## V5Re5O24 [No. 5]
hybrid DFT (HSE06) results
net magnetic moment: 0.0 μB/atom

## MnOs2B [No. 160]
DFT (r2SCAN) results
shear modulus: 166 GPa
Young's modulus: 413 GPa

## MgTe [Fm-3m]
hybrid DFT (HSE06) results
calculated least direct gap: 3.10 eV
expt.: MgTe (zincblende, F-43m): band gap 3.4 eV (direct, low temperature)

## PtGaTaTe5 [Cm]
r²SCAN+rVV10 results
density: 8.13 g/cm³
energy above competing phases: 52 meV/atom
cohesive energy: 4.13 eV/atom
states at Fermi level: 0.27 per eV per atom

## AlBO3 [No. 15]
DFT (r2SCAN) results
electronic permittivity by r2SCAN: 3.08

## MgNb4FeGa18 [No. 65]
DFT (r2SCAN) results
formation energy: -0.2 eV/atom

## CoIrO3 [P-1]
r²SCAN+U results
net magnetic moment: 0.0 μB/atom

## MgAuScSiS4 [P21/c]
r²SCAN+rVV10 results
formation energy: -1.3 eV/atom